Calculated properties

We ran r²SCAN on r²SCAN+rVV10 geometries on intact adsorbed SiMe3Cl on amorphous HfO2 surface with OH at an areal density of 6.7 nm⁻² (at a coverage of 0.84/nm²) (remark: one small patch, and a learned potential made the glass) and found that its vacuum-level shift upon adsorption (vs. the adsorbate-free surface) is -0.37 eV.
When the ionizing electron–OCH2CF3 collision in the gas phase that yields the CF3 cation, a neutral HCHO fragment and 2 free electrons (parent molecule: 2,2,2-trifluoroethoxyl radical) is calculated with B2GP-PLYP-D3(BJ)//ωB97X-D3(BJ) (remark: not checked against measurements), the thermochemical threshold E_th(0 K) is 9.79 eV.